## amorphous Ga-Zn-O with Ga:Zn = 5:1, Ga atom (with a share of the trapped electrons; neighbours O at 1.85, 1.91 and 1.97 Å; nearest metal Zn at 2.51 Å; 4.21 Å from the defect) at interstitial H (charge -1; as a hydroxyl; nearest metals Ga at 2.4 Å, Ga at 2.6 Å, Zn at 2.6 Å, Ga at 2.7 Å and Zn at 2.9 Å)
LAK on r2SCAN geometries results
remark: such values missed their lab check; a learned potential made the glass; metals trap two of the electrons; includes a lasting rearrangement of the glass
quadrupole interaction constant C_Q of the ⁷¹Ga nucleus: -28.8 MHz
EFG asymmetry parameter η: 0.48

## amorphous Ga-Zn-O with Ga:Zn = 2:1, Ga atom (bonded to 4 O; 3.51 Å from the defect) at an O vacancy (charge 0; the missing O was bonded to 2 Ga and 1 Zn; nearest metals Zn at 1.3 Å, Ga at 1.6 Å, Ga at 2.8 Å, Ga at 3.2 Å and Ga at 3.5 Å)
LAK on r2SCAN geometries results
remark: such values missed their lab check; a learned potential made the glass; includes a lasting rearrangement of the glass
quadrupole interaction constant C_Q of the ⁷¹Ga nucleus: 28.6 MHz